First-principles data

When SrAg5Bi3 (P1) is calculated with DFT (r2SCAN), the net spin moment is 0.00 μB per atom.
We ran DFT (r2SCAN) on Ba3CaO4 (Amm2) and found that its mean atomic volume is 20.1 Å³ per atom.
When La₂RuZn₄ (P4/nmm, #129) is calculated with PBEsol+DMFT at 600 K with a fixed double counting, paramagnetic, the gap in the paramagnetic DMFT spectral function is 0.0 eV, the DMFT mass enhancement is 1.00, the electronic specific heat coefficient γ per formula unit from dynamical mean-field theory is 5.0 mJ/(mol K²), the largest single-axis instantaneous local moment from dynamical mean-field theory is 1.43 Bohr magnetons and the largest PM-state long-lived site magnetic moment along one axis calculated with DMFT is 0.10 Bohr magnetons.
We ran DFT (r2SCAN) on Pa₂CoAl₃ (P6₃/mmc, #194) and found that its calculated Eg is 0.00 eV.